First-principles data

Crystal & Space group & System & Functional & Remark & Surface energy γ [J/m^2] \\
\hline
La2In & P63/mmc & (11-24) surface & GGA-PBEsol & - & 0.9 \\
Mn2TlCl6 (11-24) surface & P-31m, No. 162 & - & r²SCAN+U+rVV10 & perhaps lowered by a distortion & 0.3 \\